Calculated properties

With B3LYP, we obtain for danburite (CaSi$_2$B$_2$O$_8$) (remark: of the electrons alone, at long wavelengths) a refractive index (RI) of 1.61 and a double refraction of 0.00579. Measurements on CaSi2B2O8 (Pnma) find a refractive index of 1.633 (danburite, at 589 nm) and a size of the birefringence of 0.006 (danburite, single crystal, at 589 nm, approximate, yellow natural gem).

Calculations on tetragonal zirconium oxide (P4$_2$/nmc) with PBE0 (remark: of the electrons alone, at long wavelengths) yield a refractive index (RI) of 2.17 and a double refraction of 0.108. In experiments on ZrO2 (baddeleyite, P21/c), the size of the birefringence is 0.07 (single crystal, at 589 nm). In experiments on ZrO2 (tetragonal, P42/nmc), the refractive index is 2.05 (film, visible region, approximate).

With PBEsol+U, we obtain for tetragonal gadolinium cuprate (I4/mmm) (on the r2SCAN+rVV10 structure) (remark: on the structure from r²SCAN+rVV10, of the electrons alone, at long wavelengths) a refractive index (RI) of 2.63 and a double refraction of 0.643.

Calculations on alpha-BiBO (C2) (on the r2SCAN structure) with HSE (remark: on the structure from r²SCAN, of the electrons alone, at long wavelengths) yield a refractive index (RI) of 1.79 and a double refraction of 0.162. When BiB3O6 (C2) is measured, the refractive index is 1.9518 (at 589 nm, greatest principal value).

With r2SCAN+rVV10 with independent particles and G0W0's gap, at long wavelengths, we obtain for rock-salt potassium bromide (Fm-3m) (on the r2SCAN+rVV10 structure) a refractive index (RI) of 1.54 and a double refraction of 0.000. When it is measured, the refractive index is 1.53 (infrared window).

Calculations on cubic sodium chlorate (P2$_1$3) with r2SCAN+D3 (remark: of the electrons alone, at long wavelengths) yield a refractive index (RI) of 1.53 and a double refraction of 0.000. In experiments on NaClO3 (P213), the refractive index is 1.5216 (cubic, single crystal, at 486 nm).

Calculations on wurtzite aluminum nitride with HSEsol (remark: of the electrons alone, at long wavelengths) yield a refractive index (RI) of 2.04 and a double refraction of 0.0443. When AlN (P63mc) is measured, the refractive index is 2.2 (wurtzite, 300 K).

Calculations on Ba3V4O13 (C2/c) with revPBE+D3 (remark: of the electrons alone, at long wavelengths) yield a refractive index (RI) of 1.86 and a double refraction of 0.0560.

Calculations on beryl (Be$_3$Al$_2$Si$_6$O$_{18}$) (on the r2SCAN structure) with HSE (remark: on the structure from r²SCAN, of the electrons alone, at long wavelengths) yield a refractive index (RI) of 1.55 and a double refraction of 0.00266. Experimentally, Be3Al2Si6O18 (P6/mcc) has a refractive index of 1.58 (beryl, single crystal, natural gem) and a size of the birefringence of 0.006 (beryl, single crystal, at 589 nm).

Calculations on rock-salt europium(II) telluride with HSE06+D3 (remark: of the electrons alone, at long wavelengths) yield a refractive index (RI) of 2.67 and a double refraction of 0.000. In experiments on it, the refractive index is 2.7 (at 589 nm).

Calculations on hexagonal lithium iodate (P6$_3$) with B3LYP (remark: of the electrons alone, at long wavelengths) yield a refractive index (RI) of 1.76 and a double refraction of 0.132. Measurements on it find a refractive index of 1.86 (single crystal) and a size of the birefringence of 0.15 (α, single crystal, approximate, no - ne).

With RPBE, we obtain for alpha-niobium dioxide (remark: of the electrons alone, at long wavelengths) a refractive index (RI) of 3.41 and a double refraction of 0.183.

With B3LYP, we obtain for triclinic zinc molybdate (P-1) (remark: of the electrons alone, at long wavelengths) a refractive index (RI) of 1.79 and a double refraction of 0.0693.

Calculations on tetragonal yttrium orthovanadate (I4$_1$/amd) with revPBE (remark: of the electrons alone, at long wavelengths) yield a refractive index (RI) of 2.04 and a double refraction of 0.213. Experiment gives it a refractive index of 1.97 (at 800 nm) and a size of the birefringence of 0.23 (tetragonal, single crystal, at 589 nm).

With PBE+D3, we obtain for rock-salt barium monoxide (Fm-3m) (remark: of the electrons alone, at long wavelengths) a refractive index (RI) of 2.05 and a double refraction of 0.000. Experimentally, BaO (Fm-3m) has a refractive index of 1.9841 (cubic, single crystal, at 589 nm, 298 K).

Calculations on monoclinic calcium pyrotantalate (C2) with BLYP (remark: of the electrons alone, at long wavelengths) yield a refractive index (RI) of 2.14 and a double refraction of 0.0197.